Calculated properties

| formula | symmetry | case | theory | remark | result |
|---|---|---|---|---|---|
| shorted capacitor of monoclinic (P21/c) ZrO2 (001) between Si-ended CoSi2(001) electrodes | - | 8 cation planes thick, clamped to the polar phase's lattice, twofold axis a along the polar phase's long axis, fluorite-type CoSi2 strained to fit the film, abrupt single-domain model | r2SCAN+rVV10 | the same calculation in HSE06 missed its lab check | electron injection barrier (average of top and bottom contacts) 0.69 eV; E_F − E_VBM (mean of both interfaces) 3.56 eV |
| Zr3Cu2Zn | Fd-3m | r2SCAN-relaxed structure | LAK + Boltzmann transport with a constant mean free path | the same calculation in r2SCAN missed its lab check | ordinary Hall coefficient R_0 in the weak-field limit at 295 K (negative for electron-like carriers) -1.19 ×10⁻¹⁰ m³/C |
| AlN:Sc (50 cat%), layered hexagonal structure with the layers fixed flat | - | in-plane lattice fixed to that of wurtzite (0001) at -1% biaxial strain, one Al24Sc24N48 special quasirandom structure | HSE06 on r2SCAN+rVV10 geometries | not checked against measurements | top of the valence band relative to that in the wurtzite film after aligning at the anion sites 1.26 eV; conduction band minimum relative to that of the wurtzite film, aligned at the anions -0.80 eV |
| gas-phase reaction GaCl2(NCO) → GaCl2 + NCO | - | - | a collision-limit estimate on r2SCAN-D4//PBE0-D3(BJ) | not checked against measurements | log10 of an upper bound on the high-pressure rate constant in s⁻¹ at 200 °C -24.0; log10 of an upper bound on the high-pressure rate constant in s⁻¹ at 300 °C -16.6; log10 of an upper bound on the high-pressure rate constant in s⁻¹ at 400 °C -11.4 |
| a-SiO2 | - | reaction Si-O + NH3 → Si-NH2 + H-O of one molecule with one Si-O bond, in the activated complex for reaction at Si in 4-fold O coordination, cleaving a typical 1.63 Å bond to O that links 2 Si at an angle of 125° | r2SCAN+rVV10 | a learned potential made the glass | Bader charge on Si at the site of attack 3.22 e; net Bader charge on the departing O -1.50 e; QTAIM charge of the molecule's N atom -1.56 e; partial charge (Bader) on the transferred H 0.68 e |
| bare (111)-oriented rhodium surface | - | C atom (bonded to 3 H and Al, and to Rh of the surface) of intact adsorbed AlMe2(OiPr), at a coverage of 1.01/nm² | RPBE ΔSCF on r2SCAN+rVV10 geometries | its lab check passed, but had no case like this; partly dissociated, with a bond stretched by over 18%; at best metastable, as a reacted form is lower | C 1s core-level binding energy relative to E_F (calibrated against one experimental peak) 283.67 eV |
| 5-layer stack of WSe2 in AbA BcB CbC BaB AbA stacking | - | stacking notation starts at the bottom, capitals mark anions | LDA | not checked against measurements; the LDA lacks long-range dispersion | interlayer binding energy per interface 12.94 meV/Å² |
| initially bare CoSi2(111), ending in a Si-Co-Si trilayer, after adsorbing 0.9 H per nm² | - | surface area of 1.10 nm² per cell | r2SCAN+rVV10 | - | mean QTAIM (Bader) atomic charge in the starting surface, surface Co subsequently bonded to 1 added H -1.02 e; ⟨q_Bader⟩ after modification, surface Co coordinated by 1 added H -0.83 e; avg. Co-Si back bond length, surface before modification, intact bonds, surface Co with 1 added H 2.287 Å; post-modification average Co–Si back-bond distance (unbroken bonds) at surface Co sites with 1 added H 2.315 Å |
| hydroxylated hexagonal La2O3(0001), with 10.0 OH per nm² | - | reaction aniline → NHPh* + H* (by N-H scission), 1.20 nm² cell, gas at 10 Pa | transition-state theory on r2SCAN+rVV10 | this method missed its lab check on sticking probabilities; includes a rearrangement of the surface; the product can fall back, so it assumes a further step that takes 1 s; the product is barely a minimum; the slab has a lower form; the surface has many forms, and lower ones may exist; with estimated vibrations | log10 of the net turnover frequency in s⁻¹ at 150 °C, neglecting competing reactions -4.8; log10 of the net turnover frequency in s⁻¹ at 250 °C, neglecting competing reactions -6.5; log10 of the net turnover frequency in s⁻¹ at 350 °C, neglecting competing reactions -7.7; log10 of the net turnover frequency in s⁻¹ at 450 °C, neglecting competing reactions -8.6 |
| H-terminated Si(001)-(2×1) | - | reaction GaCl3(g) + H* → GaCl2* + HCl(g) (exchange with a surface group; the two bonds swap partners) at a surface Si atom, A = 2.36 nm² per surface cell | ωB97M-V//r2SCAN+rVV10 with a CCSD(T) cluster correction | not checked against measurements | E_ads before reaction (negative = bound) -0.66 eV; energy of the separated products relative to the separated reactants 0.16 eV; energy of the adsorbed products relative to the separated reactants, before desorption -0.17 eV; desorption energy E_des (gaseous product) 0.33 eV |
| polar orthorhombic (Pca21) HfO2 with V on 3.12% of the cation sites and N on 1.56% of the anion sites | - | stress-free, one quasi-random Hf31VO63N cell, uniform polarization reversal through the tetragonal structure | r2SCAN+rVV10 | the tetragonal structure is distorted | average volume per cation in the transition-state structure 33.38 Å³; calculated electronic band gap (at the transition state) 2.58 eV |
| BN | F-43m | Ge solute atom at an N lattice site, coherent TB on (111),, rotational twin, defect charge q = -1 | PBEsol on r2SCAN geometries | not checked against measurements | dopant segregation energy at the site closest to the fault plane, taken from the side of the polar fault with the lower dopant energy, negative values meaning segregation is favored -0.164 eV |
| β-Si3N4(0001) covered with NH2 (6.0 nm⁻²) and NH (6.0 nm⁻²) | - | cell's unreacted N-H bonds (19, held in place) around the step N-H* + SiMe3(NMe2) → N-SiMe2(NMe2)* + CH4, in-plane cell area of 1.5 nm² | PBEsol Born charges | not checked against measurements; rough, from few k-points | total IR intensity of their stretching modes before the reaction step (electric field normal to the surface) 227 km/mol |
| corundum (Al2O3) | - | hydrogen–magnesium complex (H_i–Mg_Al), lowest-energy structure taken separately for each charge | r2SCAN | not checked against measurements | Ω_rel at q = 0 6.3 Å³; biaxial strain coefficient of the formation energy, (001) plane, tensile strain positive, charge state q = 0 -161 meV/%; lowest slope of formation energy vs. tensile strain among defect orientations, uniaxial stress along [100], charge 0 -90 meV/%; rate of change of the formation energy with uniaxial-stress tensile strain along [100], q = 0, highest value over orientations -36 meV/% |
| gaseous CrH | - | name: chromium monohydride | ωB97M-V//ωB97X-D3(BJ) | not checked against measurements; spin-contaminated | vertical electron affinity 0.43 eV |
| hydroxylated wurtzite ZnO(0001) with 5.6 bridging OH/nm² | - | reaction O-ZnEt* + H2O → O-Zn(OH)* + C2H6 (co-reactant's ligand exchange; following O-H* + ZnEt2 → O-ZnEt* + C2H6; the grafted Zn is bonded to one O and one OH of the surface), A = 1.08 nm² per surface cell | HSE06-D3(BJ)//r2SCAN+rVV10 | r2SCAN+rVV10 missed its lab check on barriers; the barrier may be largely the molecule's release from another site; the polar slab has an unscreened field | forward reaction barrier from the adsorbed state 1.13 eV; E_TS relative to separated reactants -0.06 eV; E_a,rev (from adsorbed products) 1.19 eV |
| a-HfN | - | quenched from the liquid, stationary atoms | r2SCAN + Kubo-Greenwood on PBEsol geometries | this method missed its lab check on glasses; the true value may be far higher, owing to localization; a learned potential made the glass | residual resistivity 452 μΩ cm |
| PtSi | Pnma | interstitial fluorine atom (F_i) | RPBE | not checked against measurements; the crystal distorts easily, so it may depend on the cell; a host atom left its site as it relaxed | formation energy relative to the most stable F site in the extreme Pt-rich limit, where a native defect has zero formation energy 1.12 eV; formation energy relative to the most stable F site in the extreme Si-rich limit, where a native defect has zero formation energy 1.64 eV; E_f − E_f,min for F sites at mid-range chemical potentials 1.35 eV |
| zeta-Nb2O5 | - | hafnium atom occupying a niobium lattice site (Hf_Nb) | DD-RSH-CAM | this charge state isn't settled | nearest-neighbor Hf-O distance (charge state +1) 1.94 Å; Hf off-site displacement, q = +1 0.22 Å; nearest-neighbor Hf-O distance (charge state 0) 1.98 Å; Hf off-site displacement, q = 0 0.22 Å; nearest-neighbor Hf-O distance (charge state -1) 1.94 Å; Hf off-site displacement, q = -1 0.04 Å |
| gas-phase negative ion formation via e⁻ + RuF(CO) → Ru(CO) + F⁻ | - | - | r2SCAN-D4//ωB97X-D3(BJ) | not checked against measurements | minimum energy thermochemically required for the reaction at 0 K 1.13 eV |
| hexagonal wurtzite AlN with a cation-site Be fraction of 8.33% and an anion-site O fraction of 8.33% | - | stress-free, Al44Be4N44O4 SQS supercell, one configuration, monodomain | r2SCAN+rVV10 | this method missed its lab check | piezoelectric strain coefficient d33 5.2 pm/V; piezoelectric strain coefficient d31 -1.8 pm/V; piezoelectric strain coefficient d15 -2.0 pm/V; effective piezoelectric coefficient d33,f of a clamped film along c 4.28 pm/V |
| gas-phase dissociation LuMe → Lu + CH3 | - | - | r2SCAN-D4//ωB97X-D3(BJ) | not checked against measurements; an atom's spin-orbit lowering may be too small | bond cleavage energy at 0 K 2.92 eV |
| RhAl | Pm-3m | - | PBEsol on rescaled r2SCAN geometries | not checked against measurements | ballistic conductance per cross-sectional area of the bulk crystal for [111] transport at 300 K 0.430 ×10¹⁵ S/m² |
| wurtzite AlN with As on 4.17% of the anion sites | - | stress-free, Al48N46As2 cell | HSE06 | - | longitudinal sound velocity v_33^D 10.86 km s⁻¹ |